{"formula": "gas-phase dissociative ionization e⁻ + Co(CO)2(NO)(NCMe) → Co(CO)(NO)(NCMe)⁺ + CO + 2 e⁻", "case": "NCMe: acetonitrile", "xc": "B2GP-PLYP-D3(BJ)//ωB97X-D3(BJ)", "remark": "not checked against measurements; an electronic state is unsure", "thermochemical threshold at 0 K [eV]": 8.43}
{"formula": "gas-phase ion-pair formation e⁻ + ZnCl(NEtMe) → Zn(NEtMe)⁺ + Cl⁻ + e⁻", "xc": "B2GP-PLYP-D3(BJ)//ωB97X-D3(BJ)", "remark": "not checked against measurements", "thermochemical threshold at 0 K [eV]": 8.23}
{"formula": "EI fragmentation MoO(OH)2 + e⁻ → [OH]⁺ + MoO(OH) + 2e⁻ (gas phase)", "xc": "ωB97M-V//ωB97X-D3(BJ)", "remark": "not checked against measurements; a ground state's spin is unsure", "thermochemical threshold at 0 K [eV]": 17.37}
{"formula": "gas-phase dissociative electron attachment e⁻ + GeH3(OiPr) → GeH2(OiPr) + H⁻", "xc": "ωB97M-V//ωB97X-D3(BJ)", "remark": "not checked against measurements", "thermochemical threshold at 0 K [eV]": 2.69}
{"formula": "dissociative attachment process e + COBr2 → O + CBr2⁻ in the gas phase", "xc": "B2GP-PLYP-D3(BJ)//ωB97X-D3(BJ)", "remark": "not checked against measurements", "thermochemical threshold at 0 K [eV]": 5.33}
{"formula": "EI fragmentation GaH(PH3) + e⁻ → [PH3]⁺ + GaH + 2e⁻ (gas phase)", "xc": "CCSD(T)//ωB97X-D3(BJ)", "remark": "not checked against measurements", "thermochemical threshold at 0 K [eV]": 9.99}
{"formula": "polar dissociation of an isolated B(O)H molecule to BH⁺ and O⁻ by electron impact", "xc": "ωB97M-V//ωB97X-D3(BJ)", "remark": "not checked against measurements", "thermochemical threshold at 0 K [eV]": 17.85}
{"formula": "the gas-phase dissociative ionization e⁻ + GeMe3(CH2tBu) → GeMe3 + CH2tBu⁺ (rearranged) + 2 e⁻", "xc": "B2GP-PLYP-D3(BJ)//ωB97X-D3(BJ)", "remark": "not checked against measurements", "thermochemical threshold at 0 K [eV]": 9.76}
{"formula": "the gas-phase dissociative ionization e⁻ + SOBr → SBr + O⁺ + 2 e⁻", "xc": "B2GP-PLYP-D3(BJ)//ωB97X-D3(BJ)", "remark": "not checked against measurements", "thermochemical threshold at 0 K [eV]": 18.23}
{"formula": "dissociation of an isolated SiFBrI2 molecule into SiFI2 and Br⁻ upon capture of a free electron", "xc": "ωB97M-V//ωB97X-D3(BJ)", "remark": "not checked against measurements", "thermochemical threshold at 0 K [eV]": 0.55}
{"formula": "the gas-phase dissociative electron attachment e⁻ + Nb(NEt2)3 → Nb(NEt2)2⁻ + NEt2", "xc": "PBE0-D3(BJ)//ωB97X-D3(BJ)", "remark": "not checked against measurements", "thermochemical threshold at 0 K [eV]": 3.01}
{"formula": "the gas-phase dissociative electron attachment e⁻ + TaH2Cl3 → TaHCl3 + H⁻", "xc": "r2SCAN-D4//ωB97X-D3(BJ)", "remark": "not checked against measurements", "thermochemical threshold at 0 K [eV]": 1.93}
{"formula": "the gas-phase dissociative ionization e⁻ + MoO(OMe) → MoO⁺ + OCH3 + 2 e⁻", "xc": "ωB97M-V//ωB97X-D3(BJ)", "remark": "not checked against measurements; a ground state's spin is unsure", "thermochemical threshold at 0 K [eV]": 11.99}
{"formula": "gas-phase dissociative electron attachment e⁻ + InMe2(OH) → InMe(OH)⁻ + CH3", "xc": "B2GP-PLYP-D3(BJ)//ωB97X-D3(BJ)", "remark": "not checked against measurements", "thermochemical threshold at 0 K [eV]": 0.92}
{"formula": "the gas-phase ion-pair formation e⁻ + ReH → Re⁺ + H⁻ + e⁻", "xc": "PBE0-D3(BJ)//ωB97X-D3(BJ)", "remark": "not checked against measurements", "thermochemical threshold at 0 K [eV]": 9.09}
{"formula": "gas-phase dissociative ionization e⁻ + PtMe → Pt⁺ + CH3 + 2 e⁻", "xc": "r2SCAN-D4//ωB97X-D3(BJ)", "remark": "not checked against measurements", "thermochemical threshold at 0 K [eV]": 12.15}
{"formula": "dissociative attachment process e + PdCl2 → Cl + PdCl⁻ in the gas phase", "xc": "B2GP-PLYP-D3(BJ)//ωB97X-D3(BJ)", "remark": "not checked against measurements", "thermochemical threshold at 0 K [eV]": -0.01}
{"formula": "the gas-phase dissociative ionization e⁻ + CClBr → CCl⁺ + Br + 2 e⁻", "xc": "r2SCAN-D4//ωB97X-D3(BJ)", "thermochemical threshold at 0 K [eV]": 11.81}
{"formula": "the gas-phase dissociative electron attachment e⁻ + GeH2(OMe2) → GeH2⁻ + Me2O", "xc": "ωB97M-V//ωB97X-D3(BJ)", "remark": "not checked against measurements", "thermochemical threshold at 0 K [eV]": -0.33}
{"formula": "gas-phase dissociative ionization e⁻ + Si(OMe)3(OEt) → Si(OMe)3 + OEt⁺ (rearranged) + 2 e⁻", "xc": "ωB97M-V//ωB97X-D3(BJ)", "remark": "not checked against measurements", "thermochemical threshold at 0 K [eV]": 11.62}
{"formula": "gas-phase dissociative ionization e⁻ + SiCl3(OiPr) → SiCl3⁺ + OiPr + 2 e⁻", "xc": "r2SCAN-D4//ωB97X-D3(BJ)", "remark": "not checked against measurements", "thermochemical threshold at 0 K [eV]": 12.75}
{"formula": "gas-phase ion-pair formation e⁻ + Hf(OMe)4(AsH3) → Hf(OMe)3(AsH3)⁺ + OCH3⁻ + e⁻", "xc": "PBE0-D3(BJ)//ωB97X-D3(BJ)", "remark": "not checked against measurements", "thermochemical threshold at 0 K [eV]": 8.01}
{"formula": "appearance of H⁺ from gaseous CdH2 under electron impact (co-products: CdH + 2 e⁻)", "xc": "B2GP-PLYP-D3(BJ)//ωB97X-D3(BJ)", "remark": "not checked against measurements", "thermochemical threshold at 0 K [eV]": 16.51}
{"formula": "gas-phase EI fragmentation pathway GaCl(NH2)2 + e⁻ → [GaCl(NH2)]⁺ + NH2 + 2e⁻", "xc": "ωB97M-V//ωB97X-D3(BJ)", "remark": "not checked against measurements", "thermochemical threshold at 0 K [eV]": 11.18}